We ran r2SCAN+D3(BJ) on a (001) slab of IrBaO5 (space group P-1, #2) (13.2 Å film) and found that its density of electronic states g(E) within roughly 0.2 eV on either side of the Fermi level is 0.612 states/eV per atom. When the (100) surface of Cr5NiS8 (space group P-1) (10.1 Å film) is calculated with vdW-DF-cx (remark: not the ground state), the density of electronic states g(E) within roughly 0.2 eV on either side of the Fermi level is 0.655 states/eV per atom, the DOS spin polarization near EF is 11.90 % and the max. atomic spin moment ms is 2.286 μ_B. When Ni2Fe (space group P-62m, #189) is calculated with MS-PBEl, the density of electronic states g(E) within roughly 0.2 eV on either side of the Fermi level is 0.897 states/eV per atom, the DOS spin polarization near EF is -65.87 % and the max. atomic spin moment ms is 2.832 μ_B. We ran DFT (LDA) on a (100) slab of AlAu (space group Pnma, #62) (12.4 Å film) (remark: doubtful) and found that its density of electronic states g(E) within roughly 0.2 eV on either side of the Fermi level is 0.359 states/eV per atom. When CuMoTi6 (space group I4/mmm, #139) is calculated with r2SCAN+SOC, the density of electronic states g(E) within roughly 0.2 eV on either side of the Fermi level is 1.148 states/eV per atom. We ran DFT (LDA) on the (11-20) surface of Ti4CP2N (space group P-3m1) (4.7 Å film) and found that its density of electronic states g(E) within roughly 0.2 eV on either side of the Fermi level is 0.532 states/eV per atom. When a (110) slab of Al2Co3Mo (space group P4/mmm, #123) (5.8 Å film) is calculated with hybrid DFT (HSE06), the density of electronic states g(E) within roughly 0.2 eV on either side of the Fermi level is 0.464 states/eV per atom. When a (001) film of Fe3Pt2 (about 9 Å thick ({100} on the underlying cubic axes), with Ru for the outermost Fe) is calculated with DFT (PBEsol), the density of electronic states g(E) within roughly 0.2 eV on either side of the Fermi level is 1.429 states/eV per atom, the DOS spin polarization near EF is -9.16 % and the max. atomic spin moment ms is 2.853 μ_B.